The recoil ejection of Cl from the surface of amorphous HfO2 with 6.7 OH per nm², then modified (added HCl: 0.8 per nm²) (Cl atom 1.27 Å below the topmost atom, with 1 Cl-Hf bond to the surface, recoil along the outward surface normal, 1.19 nm² cell, 0 K) was studied in r2SCAN (remark: a learned potential made the glass), where its initial length of the Cl–Hf bond to the surface equals 2.61 Å, its QTAIM charge of the kicked Cl atom prior to the kick equals -0.75 e and its average QTAIM charge of the Hf atoms directly bonded to it before the impulse equals 2.62 e.